* GaPdRh (#107): r²SCAN ⟨V_Bader⟩(Rh) 15.9 Å³, ⟨V_Bader⟩(Pd) 15.9 Å³, ⟨V_Bader⟩(Ga) 10.6 Å³